Calculated properties

| crystal | symmetry | system | theory | remark | CBM effective mass [mₑ] |
|---|---|---|---|---|---|
| C13H10N4O5 | C2, monoclinic | -1.5% biaxial strain in the (010) plane | r2SCAN+D3(BJ) | doubtful | 3.76 |
| Ba2Bi2O5 | P21/c, monoclinic | +1.5% uniaxial strain along [010], other dimensions held | r2SCAN | - | 0.58 |
| germanium carbide | P3m1, trigonal | on the lattice of SiC | r2SCAN+D3(BJ) | - | 0.46 |
| ordered PbHg1.5Zn0.5S3 | P3m1, trigonal | - | HSE06 | - | 0.23 |